Calculated properties

## titanium carbide (Ti8C5) in R-3m
PBEsol results
average surface energy γ_avg of the Wulff particle: 2.28 J/m2
surface area fraction of the dominant form on the equilibrium crystal shape: 87 %
ECS flatness: 1.1
equilibrium crystal shape (ECS) elongation: 1
ECS sphericity: 0.85
ΔEf (5 nm particle): -0.557 eV atom⁻¹

## scandium hafnium nitride (Sc2Hf3N4) in Immm
r2SCAN results
heat of formation: -1.84 eV atom⁻¹

## In4Sb3P in Pmm2
HSE06 with spin-orbit coupling where it matters, averaged at 300 K, over all directions results
direction-averaged hole mass from HSE06: 0.19 m0

## Bi31RhO32Se16 in P4mm
r2SCAN results
net spin moment: 0.00 μB per atom

## lanthanum zinc oxide (La4Zn3O9) in P21/c
HSE06 results
computed Eg (direct): 4.33 eV

## Ca3Al3N5 in P-1
HSE06 results
computed E_gap: 3.82 eV

## gadolinium cobalt silicide (GdCoSi) in P4/nmm, (001)-oriented surface
r2SCAN results
meta-GGA (r2SCAN) adsorption energy for *O: -1.955 eV

## cadmium beryllium gold telluride (Cd32Be7AuTe40) in I-4
r²SCAN+rVV10 results
V/N: 31.9 Å3/atom

## Ca-Tl-Bi compound CaTl2Bi in P4/mmm, (110)-oriented surface
r²SCAN+rVV10 results
surface formation energy: 0.62 J/m2

## L21 Ni2MnAl
r²SCAN+rVV10 results
net spin moment: 1.20 μB per atom

## Rb2HgSnS4 in C2, (100) surface
r2SCAN results
IP: 5.92 eV

## La3PS2 in Immm, no spin
r2SCAN results
calculated density: 5.39 g/cm3
crystal binding energy relative to isolated atoms: 5.79 eV atom⁻¹
DOS at EF: 0.419 per eV per atom

## gallium aluminum phosphide (Ga7AlP8) in F-43m, Pd substituting for Al
r²SCAN, against HSE06's band edges results
EC − ED: 1.70 eV
acceptor ionisation energy (EA − EV): 0.82 eV
trap depth of the deepest defect level, relative to the nearest band edge: 0.82 eV

## HgInAsSe in R3m
HSE06 results
heat of formation: -0.35 eV atom⁻¹

## Sc3Ga in P63/mmc
PBEsol results
G-modulus: 38 GPa
E: 96 GPa

## lanthanum vanadium nitride (La3V2N6) in I4/mmm, face: (1 0 0), rich: N
r2SCAN results
(100) surface energy γ for the lowest-energy termination at the nitrogen-rich limit: 1.22 J/m2
(100) work function (most stable termination, N-rich limit): 2.79 eV

## SrRh3P2 in C2/m, (100) surface
PBEsol results
surface formation energy: 1.35 J/m2

## rubidium zinc oxide (Rb2Zn2O3) in C2/m
r2SCAN results
V/N: 16.4 Å3/atom

## ReSi in P213
r2SCAN results
bulk modulus B: 266 GPa

## CuTi8O10(O2)(SO4)7 in P1
r2SCAN results
net spin moment: 0.02 μB per atom

## cesium lanthanum zinc telluride (CsLaZnTe3) in Cmcm, (010)-oriented surface
r²SCAN+rVV10 results
IP: 3.36 eV

## BaZnOS in Cmcm
r2SCAN results
remark: no self-trapped carrier was found
self-trapping energy EST of a hole: 0.00 eV

## copper magnesium indium fluoride (CuMg7In8F40) in P-1
HSE06 results
computed E_gap: 4.85 eV

## orthorhombic perovskite YGaO3
HSE06 results
n-type Fermi surface complexity factor Nv*K* from HSE06: 1
HSE06 electron effective mass along the lightest direction: 0.41 m0
HSE06 electron effective mass along the heaviest direction: 0.51 m0
smallest HSE06-calculated vertical energy difference between the electron band and the next band near the CB edge: 1.85 eV
assured n-type complexity factor calculated with the HSE06 hybrid functional: 1
assured m*_DOS,e (HSE06): 0.45 m0

## calcium copper phosphide (CaCu4P2) in P42/mnm
r²SCAN+rVV10 results
net spin moment: 0.00 μB per atom

## Ho-Pd-Ga compound HoPdGa4 in Cmcm, interstitial H atom
BEEF-vdW results
remark: 4f moments left out
single-atom hydrogen binding energy in the host: -0.75 eV
partial atomic volume of a single added H atom: 6.8 Å^3
change in total cell magnetisation on addition of one hydrogen atom: 0.00 Bohr magnetons

## Hf3TiN in C2/m, dilute V solute
r2SCAN results
solution energy of V: 0.41 eV
vanadium solution energy E_sol at saturation: 0.41 eV
change in crystal volume on incorporating a single vanadium impurity: -2.7 Å^3

## Sb12SiO20 in I23
r2SCAN results
calculated density: 6.13 g/cm3
formation energy ΔEcp relative to the most competing phases: 69 meV/atom
crystal binding energy relative to isolated atoms: 4.27 eV atom⁻¹

## BaYMg17 in R3m
r2SCAN results
V/N: 25.2 Å3/atom

## titanium tantalum oxide (TiTaO4) in I41md
r2SCAN results
net spin moment: 0.00 μB per atom

## nickel rhodium silicide (Ni3RhSi4) in P21/m
r2SCAN results
G-modulus: 87 GPa
E: 226 GPa

## Co21Sn2B6 in Fm-3m, dilute Ge solute
r2SCAN results
solution energy of Ge: -0.38 eV
germanium solution energy E_sol at saturation: -0.18 eV
change in crystal volume on incorporating a single germanium impurity: -5.8 Å^3